First-principles data

| Compound | Space group | System | observed | Functional | Result |
|---|---|---|---|---|---|
| C1b MnNiSb | - | - | ordered moment = 3.85 μB (half-Heusler, for Mn, spin moment only, XMCD sum rules) | vdW-DF-cx | density of states within about 0.2 eV of the Fermi energy 0.246 states/eV per atom; Fermi velocity averaged over the Fermi surface 8.026 10⁵ m/s; spin polarization near E_F 97.81 %; maximum atom-resolved spin moment 3.626 μB |
| fluorite-type PtSn₂ | Fm-3m | in the unit cell of PtIn₂ | - | r²SCAN | density of states within about 0.2 eV of the Fermi energy 0.304 states/eV per atom; Fermi velocity averaged over the Fermi surface 9.359 10⁵ m/s |
| NaHgSc2Te4 | P4/mmm | - | - | GGA-PBE | density of states within about 0.2 eV of the Fermi energy 0.332 states/eV per atom; G_VRH 21.58 GPa; VRH-averaged elastic modulus E 56.49 GPa; C11 101.5 GPa; C12 24.40 GPa; C13 25.95 GPa |
| ZrTi2N3 | I4/mmm | - | - | GGA-PBEsol | density of states within about 0.2 eV of the Fermi energy 0.373 states/eV per atom |
| NiCuAl₃ | P-3m1 | - | - | GGA-PBE | density of states within about 0.2 eV of the Fermi energy 0.191 states/eV per atom |
| YCrGe3 | P63/mmc | no spin | - | optB88-vdW | density of states within about 0.2 eV of the Fermi energy 0.702 states/eV per atom |
| CsCl-type RuAl | - | - | - | AM05 | density of states within about 0.2 eV of the Fermi energy 0.774 states/eV per atom; Fermi velocity averaged over the Fermi surface 5.688 10⁵ m/s |
| MoSnTe4 | P-6m2 | - | - | r²SCAN | density of states within about 0.2 eV of the Fermi energy 0.336 states/eV per atom |